[TM] Mg2Ir2Si (magnesium iridium silicide) (P4/mbm), (100) face, 9.1 Å thick (remark: doubtful: it includes the strain energy of another functional's geometry): E_surf = 2.19 J/m2
[MS0] LN-type ZnSnO3, Ir_Sn, sublattice concentration 1/8: net magnetic moment of the simulation cell (spin only) = 1 μ_B, largest local spin magnetic moment μ_spin = 0.699 μ_B
[r2SCAN+D3(BJ)] HfPtS3Se (Pm), atomically thin sheet, 1 monolayer: heat of formation = -1.00 eV atom⁻¹
[HSE06 hybrid DFT] intermetallic NiAgIn2 (Imm2), (010) face, 6.5 Å thick (remark: doubtful: it includes the strain energy of another functional's geometry): E_surf = 0.89 J/m2